Calculated properties

Calculations on GdBi2O4F (space group I-4m2) with r2SCAN yield a volume of 17 Å³/atom.